formula & system & functional & remark & result \\
\hline
dangling bond of N3≡Si• type near the Si3N4 interface with both polar faces of Al0.25Ga0.75N & 5.1 Å into the amorphous Si3N4 from interface 2, the N face, (000-1), of Al0.25Ga0.75N against Si3N4, total charge 0, reaction: Si• + HF → Si-F + H & r²SCAN & one path at one site in one model; a higher saddle may be missing; more than one step, with one saddle converged; not checked against measurements & apparent activation energy relative to the separated neutral dangling bond and gas-phase HF -0.10 eV \\
threefold-coordinated Si atom with one dangling bond and three Si neighbours, near the interface between HfSiO4 and Si(001) & 0.6 Å into the Si from interface 1, the upper (001) face of Si against HfSiO4, total charge 0, reaction: Si• + HF → Si-F + H & RPBE & one path at one site in one model; the released atom ends up bonded, not free; more than one step, with one saddle converged; not checked against measurements & apparent activation energy relative to the separated neutral dangling bond and gas-phase HF 1.26 eV \\
a Ge dangling bond (backed by three Ge) near the interface of GeO2 on Ge(001) & 1.5 Å into the Ge from interface 2, total charge 0, reaction: Ge• + HF → Ge-F + H & r2SCAN+rVV10 & one path at one site in one model; the released atom ends up bonded, not free; more than one step, with one saddle converged; not checked against measurements & apparent activation energy relative to the separated neutral dangling bond and gas-phase HF 0.90 eV \\
dangling bond of N3≡Ga• type near the SiO2 interface with both polar faces of Al0.25Ga0.75N & 0.6 Å into the Al0.25Ga0.75N from interface 1, the metal face, (0001), of Al0.25Ga0.75N against SiO2, total charge 0, reaction: among the atoms of Ga• + HF, a step that breaks O-H and forms O-H & r2SCAN+rVV10 & one path at one site in one model; a more direct path may be much lower; more than one step, with one saddle converged; not checked against measurements & apparent activation energy relative to the separated neutral dangling bond and gas-phase HF -0.18 eV \\
threefold-coordinated Si atom with one dangling bond and three Si neighbours, near the interface between Si2N2O and Si(001) & 1.0 Å into the Si from interface 2, total charge 0, reaction: Si• + HF → Si-F + H & HISS & one path at one site in one model; a route with other bond changes is lower; the released atom ends up bonded, not free; an end point may not be fully relaxed; not checked against measurements & apparent activation energy relative to the separated neutral dangling bond and gas-phase HF 1.67 eV \\
a Ga dangling bond (backed by two As and one O) near the interface of Al2O3 on Ga-terminated GaAs(001) & 0.8 Å into the GaAs from interface 1, the upper cation-terminated (001) face of GaAs against Al2O3, total charge 0, reaction: Ga• + HF → Ga-F + H & RPBE & one path at one site in one model; the released atom ends up bonded, not free; not checked against measurements & apparent activation energy relative to the separated neutral dangling bond and gas-phase HF 0.67 eV; asymptotic reaction energy (separated reactants to separated products) 0.63 eV \\
silicon dangling bond backed by one germanium, one oxygen and one silicon atom near the interface of HfO2/SiO2 on Si0.75Ge0.25(001) strained to the silicon lattice & 0.6 Å into the Si0.75Ge0.25 from interface 1, the upper (001) face of Si0.75Ge0.25 against SiO2, total charge 0, reaction: Si• + HF → Si-F + H & HSE06 & one path at one site in one model; the released atom ends up bonded, not free; an end point may not be fully relaxed; not checked against measurements & apparent activation energy relative to the separated neutral dangling bond and gas-phase HF 0.98 eV; FS energy referenced to the separated reactants, neutral dangling bond and gas-phase HF -0.82 eV; asymptotic reaction energy (separated reactants to separated products) -0.01 eV \\
As dangling bond backed by one As atom, one Ga atom and one In atom near the Al2O3 interface with the As-terminated (001) face of In0.5Ga0.5As & 1.4 Å into the In0.5Ga0.5As from interface 2, the lower As-terminated (001) face of In0.5Ga0.5As against Al2O3, total charge 0, reaction: among the atoms of As• + HF, a step that breaks As-H and forms As-H & LC-ωPBE & one path at one site in one model; a more direct path may be much lower; the dangling bond's spin starts on another atom; more than one step, with one saddle converged; not checked against measurements & apparent activation energy relative to the separated neutral dangling bond and gas-phase HF 1.22 eV \\
near-interface dangling-bond defect on a Si atom bonded to three C atoms, in SiO2 on the polar (0001)/(000-1) surfaces of 4H-SiC & 0.8 Å into the 4H-SiC from interface 1, the Si face, (0001), of 4H-SiC against SiO2, total charge 0, reaction: Si• + HF → Si-F + H & RPBE & one path at one site in one model; the released atom ends up bonded, not free; more than one step, with one saddle converged; not checked against measurements & apparent activation energy relative to the separated neutral dangling bond and gas-phase HF 1.46 eV \\
threefold-coordinated Si atom with one dangling bond and three Si neighbours, near the interface between Al2O3 and Si(001) & 0.9 Å into the Si from interface 1, the upper (001) face of Si against Al2O3, total charge 0, reaction: Si• + HF → Si-F + H & LC-ωPBE & one path at one site in one model; the released atom ends up bonded, not free; more than one step, with one saddle converged; not checked against measurements & apparent activation energy relative to the separated neutral dangling bond and gas-phase HF 0.65 eV \\
a Si dangling bond (backed by three O) near the interface of SiO2 on Si(001) (model 3) & 3.6 Å into the amorphous SiO2 from interface 2, total charge 0, reaction: Si• + HF → Si-F + H & HSE06 & one path at one site in one model; the released atom ends up bonded, not free; more than one step, with one saddle converged; not checked against measurements & apparent activation energy relative to the separated neutral dangling bond and gas-phase HF 0.77 eV \\